First-principles data

## calcium cobalt antimonide CaCo$_6$Sb$_4$ [#187], neutral Co vacancy defect (Vac$_{\mathrm{Co}}$) (10-fold site), cell size N$_{atoms}$ = 33
r²SCAN+rVV10 results
density of states within about 0.4 eV of the Fermi energy: 0.579 states/eV per atom
spin polarization near the Fermi level: -26.02 %
net spin magnetization integrated over the cell: 17.77 Bohr magnetons
largest single-site spin moment (m$_{max}$): 1.386 Bohr magnetons

## AlB2-type VB2 [P6/mmm]
mBEEF results
density of states within about 0.4 eV of the Fermi energy: 0.366 states/eV per atom